Mg$_{26}$SiTe$_{27}$ [R3m] / HSE06 / computed band gap with spin-orbit coupling 2.37 eV
Nb$_{3}$AuY$_{12}$O$_{28}$ [P2] / HSE06 / computed band gap with spin-orbit coupling 2.96 eV / density 5.71 g/cm³ / energy above competing phases 29 meV/atom
Ag$_{15}$Ge$_{2}$P$_{15}$N$_{32}$ [I-4] / HSE06 / computed band gap with spin-orbit coupling 3.02 eV / density 6.23 g/cm³ / energy above competing phases 175 meV/atom
SnAl$_{16}$Cu$_{16}$Te$_{15}$S$_{16}$ [P1] / B3LYP / computed band gap with spin-orbit coupling 1.32 eV / density 4.33 g/cm³ / energy above competing phases 71 meV/atom